DFT results

Calculations on α-Ga₂O₃ in R3̄c with DFT-PBE yield a computed band-gap energy of 2.67 eV. As measured, Ga2O3 (R-3c) has a band gap of 5.1 eV (α, corundum).
Calculations on Ga5AsSb4 in Imm2 (+1.5% uniaxial strain along [100], other dimensions held) with PBE+D3 yield a computed band-gap energy of 0.00 eV. Experiment gives unstrained GaAs0.2Sb0.8 (alloy, F-43m) a band gap of 0.68 eV (polycrystal, 300 K, optical).
Calculations on FeNiO2 in Fd-3m with DFT-PBE (remark: not the ground state) yield a cell volume per atom of 9.8 Å^3/atom.
Calculations on Sr2CrAs2O9 in P21/m with DFT (r2SCAN) yield a largest atomic spin magnetic moment of 2.160 μ_B.
Calculations on Ba2HfPbO6 in P4/mmm (+1.2% uniaxial strain along [001]) with DFT (r2SCAN) yield a mean lateral strain ε_lat of -0.254 %.
Calculations on Hf₂Au in I4/mmm ((001) plane strained biaxially by -1.5%) with SCAN yield a D(E) averaged from about 0.2 eV below to about 0.2 eV above E_F of 0.309 states/eV per atom and an average electron speed at the Fermi level of 5.776 10⁵ m/s.
With DFT-PBEsol, we obtain for Si₂CGe in Cm ((001) plane strained biaxially by -2%) a cell volume per atom of 14.7 Å^3/atom.
With DFT-PBE, we obtain for Sb3InO4Se2 in Amm2 (at 8 GPa) a computed band-gap energy of 0.00 eV.